Q: What does DFT-r2SCAN give for the Ir-Ag-Zn compound IrAgZn₂ in No. 123?
A: The N(E_F) including spin-orbit coupling is 0.28 per eV per atom.

Q: What does DFT-HSE06 give for F₄LiSb in No. 198?
A: The calculated minimum direct band gap is 6.78 eV, the calculated E_g^SOC is 6.61 eV and the calculated spin-orbit-corrected direct band-gap energy is 6.69 eV.

Q: What does r²SCAN+rVV10 give for potassium strontium protactinium sulfide (K₃Sr₂PaS₆) in No. 12?
A: The n-type DOS effective mass is 21 m_0, the N_C (300 K) is 2.4e+21 cm⁻³, the splitting between the lowest and second-lowest conduction bands is 0.16 eV, the effective hole mass is 2.9 m_0, the valence-band density-of-states effective mass is 6.3 m_0 and the 300 K effective density of valence-band states N_V is 4e+20 cm⁻³.

Q: What does r²SCAN+U give for CaCo₂O₁₂Si₄ in No. 5?
A: The distance to the convex hull is 73 meV per atom and the density ρ is 3.61 g/cc.

Q: What does DFT-r2SCAN give for the Hf-Mo-Ga compound HfMoGa₂ in No. 62?
A: The average interband ε₂ between 800 and 2500 nm is 37.

Task: estimate the DFT-r2SCAN result for the Mg-Ta-Pt compound Mg₃TaPt₄ in No. 123.
Answer: spectral extent of optical hyperbolicity 0.00 eV and average interband ε₂ between 800 and 2500 nm 42

Task: estimate the DFT-r2SCAN result for AgO₈PdS₂ in No. 2.
Answer: Curie–Weiss temperature -12 K

Q: What does DFT-r2SCAN give for Pd7AuAs2 in I4/mmm?
A: The reflectance at 450 nm is 51 %, the reflectance at 550 nm is 50 %, the reflectance at 633 nm is 55 % and the reflectance at 650 nm is 56 %.

Q: What does DFT-r2SCAN give for the Ba-Mg-Ga compound BaMg₄Ga in No. 51?
A: The single-crystal elastic constant C11 is 46.6 GPa, the single-crystal elastic constant C12 is 25.8 GPa, the single-crystal elastic constant C13 is 16.4 GPa, the single-crystal elastic constant C22 is 66.2 GPa, the single-crystal elastic constant C23 is 17.0 GPa and the single-crystal elastic constant C33 is 44.7 GPa.

Q: What does DFT-r2SCAN give for the V-Fe-Ni compound V₄FeNi₁₅ in No. 123?
A: The calculated band gap is 0.00 eV.

In the lab, Cl2Pb (Pnma) shows a bulk modulus of 28.94 GPa (orthorhombic, single crystal, 298 K, adiabatic, Hill average from single-crystal elastic constants, Brillouin scattering).
Task: estimate the r²SCAN+rVV10 result for orthorhombic Cl₂Pb.
Answer: calculated volume deformation potential of the minimum direct band gap 0.63 eV and bulk modulus 33.2 GPa

Task: estimate the DFT-r2SCAN result for InO₂₄P₆Sb₃ in No. 7.
Answer: shortest P–O distance 1.49 Å, shortest Sb–O distance 1.93 Å and shortest In–O distance 2.08 Å

Task: estimate the r²SCAN+rVV10 result for AgBr₄I₂ in No. 1.
Answer: mean Ag Bader volume 19.7 Å^3, mean I Bader volume 36.8 Å^3 and mean Br Bader volume 33.1 Å^3

Task: estimate the r²SCAN+rVV10 result for Cs2Pb2SeS2 in C2/m.
Answer: occupation n_5p per Cs atom 6.0, Cs 5p-band center vs. VBM (occupied states) -8.38 eV, occupation n_6s per Pb atom 1.8, Pb 6s-band center vs. VBM (occupied states) -7.55 eV, occupation n_6p per Pb atom 1.8 and occupation n_4p per Se atom 4.9

Task: estimate the DFT-r2SCAN result for the La-Rh-Zn compound La₂RhZn₂ in No. 12.
Answer: La 5d contribution to N(E_F) in states per eV per La atom 1.07, La 4f contribution to N(E_F) in states per eV per La atom 0.10, Rh 4d contribution to N(E_F) in states per eV per Rh atom 0.26 and Zn 3d contribution to N(E_F) in states per eV per Zn atom 0.010

Q: What does DFT-r2SCAN give for the La-Cu-Zn compound La₃Cu₂Zn in No. 65?
A: The interband part of Im ε(ω) at a photon energy of 0.5 eV is 58, the interband part of Im ε(ω) at a photon energy of 0.75 eV is 34, the interband part of Im ε(ω) at a photon energy of 1 eV is 24, the interband part of Im ε(ω) at a photon energy of 1.25 eV is 21, the interband part of Im ε(ω) at a photon energy of 1.5 eV is 20 and the interband part of Im ε(ω) at a photon energy of 2 eV is 18.

Q: What does DFT-r2SCAN give for C₄OZr₅ in No. 71?
A: The zz component of the O electric-field-gradient tensor in its principal axis system is 0.55 ×10²¹ V/m², the oxygen electric field gradient (EFG) asymmetry parameter is 0.65, the O quadrupolar coupling magnitude is 0.339 MHz and the highest zero-field quadrupole resonance frequency of the O nuclei is 0.095 MHz.

Task: estimate the DFT-r2SCAN result for the Hf-Mn-Zn compound Hf₅MnZn₄ in No. 123.
Answer: unscreened Drude plasma energy 2.54 eV, lowest of the three principal unscreened plasma energies 1.40 eV, lowest plasmon energy 15.90 eV, α_s (opaque sample) 46 %, visible light transmittance of a 10 nm film 18 % and spectral extent of optical hyperbolicity 0.00 eV

Q: What does DFT-HSE06 give for C7H6N4S3 in P21?
A: The calculated minimum direct band gap is 1.79 eV and the calculated E_g^SOC is 1.79 eV.

Q: What does r²SCAN+rVV10 give for Ba₃F₃Se in No. 148?
A: The n-type DOS effective mass is 2.5 m_0, the N_C (300 K) is 1e+20 cm⁻³, the splitting between the lowest and second-lowest conduction bands is 0.16 eV, the effective hole mass is 3.7 m_0, the valence-band density-of-states effective mass is 9.8 m_0 and the 300 K effective density of valence-band states N_V is 7.7e+20 cm⁻³.

Task: estimate the DFT-r2SCAN result for the Pd-Ag-Au compound Pd₆AgAu₅ in No. 10.
Answer: resistivity–mean free path product along the worst axis 13.6 ×10⁻¹⁶ Ω m²

Task: estimate the r²SCAN shifted to the HSE06 gap result for In3CrS6 in R3.
Answer: long-wavelength refractive index 2.81, clamped-ion dielectric permittivity ε(∞) 7.88, index of refraction n for 589 nm light 3.13, birefringence in the long-wavelength limit 0.011, optical birefringence at 589 nm 0.029 and photon energy hν at the 1 per micron onset of direct absorption 2.41 eV

Task: estimate the DFT-HSE06 result for thallium barium uranium sulfide (TlBaUS₄) in No. 107.
Answer: calculated band gap 2.13 eV

Task: estimate the r²SCAN+rVV10 result for cesium neptunium telluride (CsNpTe₂) in No. 166.
Answer: magnetic moment per atom 1.00 μB/atom